At the DFT-r2SCAN level, cubic AlP (space group F-43m) (in shear on (111) along [11-2], other stresses relaxed) (remark: not checked against measurements; another distortion may set in much earlier) shows a γ_eng at τ_peak of 42 %.

At the RPBE level, cubic Au (space group Fm-3m) (in shear on (111) along [1-10], other stresses relaxed) (remark: not checked against measurements; so low a stress is rough, and there may be a later peak) shows a γ_eng at τ_peak of 8.8 %.

At the DFT-PBEsol level, cubic ZrN (space group Fm-3m) (in shear on (111) along [1-10], other stresses relaxed) (remark: not checked against measurements) shows a γ_eng at τ_peak of 24.5 %.

At the DFT-r2SCAN level, tetragonal NbAl3 (space group I4/mmm) (D022 structure, in shear on (110) along [1-11], other stresses relaxed) (remark: not checked against measurements) shows a γ_eng at τ_peak of 23.3 %.

According to RPBE, RuSi (space group Pm-3m) (in shear on (001) along [100], other stresses relaxed) (remark: not checked against measurements; in r2SCAN an instability sets in before the peak) has a γ_eng at τ_peak of 31.5 %.

At the RPBE level, cubic AlN (space group F-43m) (in shear on (111) along [-1-12], other stresses relaxed) (remark: not checked against measurements; in r2SCAN an instability sets in before the peak) shows a γ_eng at τ_peak of 35 %.